DFT results

(11-20) MoN₂V surface (No. 187), 4.2 Å thick by r²SCAN+D3(BJ)-ATM → work function φ 3.99 eV
CaO₄Ru (No. 141), neutral hydrogen in an interstitial position, 48-atom supercell by N12 → net spin magnetisation per cell 0.999 μ_B, largest on-site spin moment 0.959 μ_B
Al₂GaN₇Sc₄ (No. 8) by HSEsol → computed widest band gap in the vicinity of the Fermi level 1.773 eV, computed E_LUMO − E_HOMO 1.773 eV
PbMn2O6 (P-31m), (11-20) surface, 7.4 Å film by GGA-PBEsol (remark: not the ground state) → E_surf 0.62 J/m^2
fergusonite lutetium orthoniobate, indium dopant on a niobium site, 1/4 substitution by GGA-PBEsol → computed widest band gap in the vicinity of the Fermi level 3.316 eV, computed E_LUMO − E_HOMO 0.000 eV
(11-20) potassium bismuth disulfide surface (No. 164), 8.1 Å thick by optB86b-vdW (remark: doubtful: it includes the strain energy of another functional's geometry) → E_surf 0.51 J/m^2
(10-10) GaInPt₄Y₂ surface (No. 164), 7.7 Å thick by HISS+SOC → computed bandgap energy 0.00 eV
CoGa₃Ge₂Sc₃ (No. 157), aluminum dopant on a germanium site, 1/6 substitution by r²SCAN-L (remark: doubtful: it includes the strain energy of another functional's geometry) → substitution energy E_sub 0.52 eV
In₃PSb₂ (No. 156), neutral phosphorus antisite on the indium site (site 4 of 6), 36-atom supercell by B1WC (remark: doubtful: the k-mesh, or the interpolation on it, may be too coarse) → computed widest band gap in the vicinity of the Fermi level 0.386 eV, computed E_LUMO − E_HOMO 0.386 eV
AlN₃SiSr (No. 4), sulfur dopant on a nitrogen site (next to 1 Al and 2 Si), 1/24 substitution by r²SCAN+D4 → computed widest band gap in the vicinity of the Fermi level 3.585 eV, computed E_LUMO − E_HOMO 0.000 eV
O₅SrZn₄ (No. 12) by LDA (remark: doubtful: it includes the strain energy of another functional's geometry) → formation enthalpy -1.96 eV atom⁻¹
pilsenite (Bi4Te3) (R-3m), Ge substituting for Bi (6-fold site), 1 in 16 by r²SCAN+rVV10 → substitution energy E_sub 0.45 eV